First-principles data

Formula	Symmetry	Theory	Result
trigonal OsNaKF₆	P312	DFT (r2SCAN)	energy separation between the spin-up and spin-down valence-band maxima 0.62 eV
LaAuGe3	Cmcm	DFT (r2SCAN)	mean Bader atomic volume of lanthanum 23.0 Å³; mean Bader atomic volume of gold 24.4 Å³; mean Bader atomic volume of germanium 19.8 Å³
monoclinic Cu₁₁NiCa	C2/m	DFT (r2SCAN)	mean Bader atomic volume of calcium 12.5 Å³; mean Bader atomic volume of nickel 12.5 Å³; mean Bader atomic volume of copper 12.9 Å³
RbNa2B6O10Br	Pnma	DFT (r2SCAN)	energy above the ground-state hull 0.0 meV atom⁻¹; cohesive energy 5.99 eV/atom; density 2.81 g/cm3